* AlGaAsSb [Pm], 1 + 1 superlattice: AM05 (remark: doubtful: it includes the strain energy of another functional's geometry) formation energy -0.21 eV/atom
* SnSeTe, atomically thin sheet: PET-OMat-S (machine-learned potential) (remark: doubtful: it includes the strain energy of another functional's geometry) formation energy -0.19 eV/atom